DFT results

ordered Mg₀.₂₅Cd₀.₇₅O in Cmmm was studied in the study of doping limits (r²SCAN, against HSE06's band edges), where its VBM-referenced Fermi energy at the hole-doping limit equals 0.31 eV and its depth of the n-type pinning level below the bottom of the conduction band equals -1.01 eV. Within the study of doping limits (r²SCAN, against HSE06's band edges), Hg6Ga2Se9 in P-4n2 is found to have a VBM-referenced Fermi energy at the hole-doping limit of 0.60 eV and a depth of the n-type pinning level below the bottom of the conduction band of -0.47 eV. Within the study of doping limits (r²SCAN, against HSE06's band edges), InGeF₇ in P1̄ is found to have a VBM-referenced Fermi energy at the hole-doping limit of 0.97 eV. Within the study of doping limits (r²SCAN, against HSE06's band edges), Lu3CuGeS7 in P63 is found to have a VBM-referenced Fermi energy at the hole-doping limit of 0.55 eV, a depth of the n-type pinning level below the bottom of the conduction band of 1.08 eV and a minimum of the electron and hole doping limits of 0.55 eV. Within the study of doping limits (r²SCAN, against HSE06's band edges), chalcopyrite ZnSiP2 in I-42d is found to have a VBM-referenced Fermi energy at the hole-doping limit of -0.07 eV, a depth of the n-type pinning level below the bottom of the conduction band of -0.06 eV and a max(n-type doping limit below CBM, p-type doping limit above VBM) of -0.06 eV. zinc cyanamide in I4̄2d was studied in the study of doping limits (r²SCAN, against HSE06's band edges), where its VBM-referenced Fermi energy at the hole-doping limit equals 1.21 eV and its depth of the n-type pinning level below the bottom of the conduction band equals 0.79 eV. ScInS₂ in R3̄m was studied in the study of doping limits (r²SCAN, against HSE06's band edges), where its VBM-referenced Fermi energy at the hole-doping limit equals -0.25 eV and its depth of the n-type pinning level below the bottom of the conduction band equals 0.71 eV. Mg3Ga4Al2Te12 in P1 was studied in the study of doping limits (r²SCAN, against HSE06's band edges), where its VBM-referenced Fermi energy at the hole-doping limit equals 0.97 eV, its depth of the n-type pinning level below the bottom of the conduction band equals 0.70 eV and its minimum of the electron and hole doping limits equals 0.70 eV. WTeSe in P63mc was studied in the study of doping limits (r²SCAN+rVV10, against HSE06's band edges), where its VBM-referenced Fermi energy at the hole-doping limit equals -1.37 eV and its depth of the n-type pinning level below the bottom of the conduction band equals -0.80 eV. Sr₂CaZnGaAsO₄ in P4/nmm was studied in the study of doping limits (r²SCAN, against HSE06's band edges), where its VBM-referenced Fermi energy at the hole-doping limit equals -0.81 eV and its depth of the n-type pinning level below the bottom of the conduction band equals 0.82 eV. Within the study of doping limits (r²SCAN+rVV10, against HSE06's band edges), lutetium sulfide in Pnma is found to have a VBM-referenced Fermi energy at the hole-doping limit of -0.03 eV and a depth of the n-type pinning level below the bottom of the conduction band of -0.99 eV. Within the study of doping limits (r²SCAN, against HSE06's band edges), NbOsSb in F4̄3m is found to have a VBM-referenced Fermi energy at the hole-doping limit of -0.26 eV and a depth of the n-type pinning level below the bottom of the conduction band of -0.48 eV.